Computed values

Q: What does PBEsol give for Al₆AsP₅ (space group C222, #21) (external pressure of 3 GPa)?
A: The cell volume per atom is 20.2 Å³/atom.

Task: estimate the PET-OMat-S (machine-learned potential) result for Pt5PdSi3 (space group Amm2).
Answer: formation energy per atom -0.64 eV per atom

Q: What does HSE06 give for Hf₃Sb (space group Pm3̄n, #223) (fixed Ti₃Sb cell)?
A: The lowest zone-center optical phonon frequency (negative if imaginary) is 105.1 cm⁻¹.

Q: What does HSE06+D3(BJ) give for Ga₂In₂S₃Se (space group R3m, #160) ((0001) in-plane biaxial strain of -1%)?
A: The theoretical band gap is 1.81 eV.